Simulation summary

- YbMg₅Pd (space group Cmcm): DFT-PBEsol E_form -0.3 eV per atom